Crystal & Space group & Functional & Result \\
\hline
KCuPd2O4 & P42/mmc & r²SCAN & magnetic moment 0.00 μB per atom \\
ScCo4Pd & P-6m2 & r²SCAN & density 7.70 g/cm³; energy above competing phases 198 meV/atom; cohesive energy 4.61 eV/atom; states at Fermi level 0.91 per eV per atom \\